r2SCAN+rVV10 run on Cs6TaO4(110) surface (C2221) (remark: perhaps lowered by a distortion) finished: γ_surf = 0.1 J/m²
r2SCAN meta-GGA run on Ba2CdAs2 (Pnma) finished: shear modulus = 21 GPa, Young's modulus E = 53 GPa
r2SCAN meta-GGA run on Na8Ba3SrMg4(PO4)8 (P-3), Na interstitial (Na_i) finished: single-atom sodium binding energy in the host = -3.67 eV, voltage on addition of one Na atom = -3.67 V, ΔV on adding one Na atom = 39.3 Å^3, ΔM_tot of the cell on adding one Na atom = 0.94 Bohr magnetons, initial Na insertion voltage = -3.67 V
r2SCAN meta-GGA run on Ba2B3C15 (P63/mmc) finished: total magnetic moment per atom = 0.0 μ_B/atom
r2SCAN meta-GGA run on ScHf2PtGeSi (Cmcm) finished: total magnetic moment per atom = 0.0 μ_B/atom
r2SCAN meta-GGA run on Ba8Sr7Pb(O2)16 (P1) finished: volume per atom = 16 A^3/atom
r2SCAN meta-GGA run on LaAuO2 (R-3m) finished: total magnetic moment per atom = 0.0 μ_B/atom
G0W0 with spin-orbit coupling run on ordered In0.5Ga0.5As (Pna21) finished: calculated energy gap = 0.7 eV [experiment: In0.5Ga0.5As (alloy, F-43m): band gap 0.81 eV]
r2SCAN+rVV10 run on LaAg3Sb2S6 (R3), (11-23) surface finished: γ_surf = 0.4 J/m²
rev-vdW-DF2 run on GeC11F24 (P1), no spin finished: volume per atom = 14 A^3/atom
HSE06 hybrid DFT run on ilmenite ZnSnO3 finished: formation energy from the elements = -1.6 eV/atom
HSE06+D3 run on Cs5AsS4 (Cmc21) finished: formation energy from the elements = -1.1 eV/atom
r2SCAN meta-GGA run on BaCeO3 (Imma), (121) surface finished: γ_surf = 0.9 J/m²
r2SCAN meta-GGA run on Co21Cu6Al23Si4 (P-43m), neutral Co vacancy, Co-rich finished: defect formation energy = 0.5 eV
r2SCAN meta-GGA run on beta″-MgAl3(110) surface finished: γ_surf = 1.0 J/m²
r2SCAN meta-GGA run on Sr2MgTeO6(112) surface (C2/m) finished: γ_surf = 1.4 J/m²
G0W0 from r2SCAN run on CrTi4O11 (P21/m) finished: calculated G0W0 band gap = 2.43 eV
r2SCAN meta-GGA run on BaNi2AsP (I4mm) finished: shear modulus = 35 GPa, Young's modulus E = 92 GPa
r2SCAN+rVV10 run on (CO2)(TeF6) (P2/m), (010) surface finished: γ_surf = 0.1 J/m²
r2SCAN meta-GGA run on TmVO4 (I41/amd) (remark: 4f moments left out) finished: total magnetic moment per atom = 0.0 μ_B/atom
r2SCAN meta-GGA run on YAc2V2N6 (I4/mmm) finished: density ρ = 7.95 g cm⁻³, formation energy with respect to competing phases = 35 meV/atom, cohesive energy per atom = 5.94 eV/atom, D(EF) = 0.29 per eV per atom
r2SCAN+rVV10 run on AgCd2InS4 (Cm) finished: bulk modulus K = 59 GPa
r2SCAN meta-GGA run on ZrGe3 (Cmcm) finished: volume per atom = 18 A^3/atom
r2SCAN+rVV10 run on Tl4TiS4 (P21/c) finished: formation energy from the elements = -0.8 eV/atom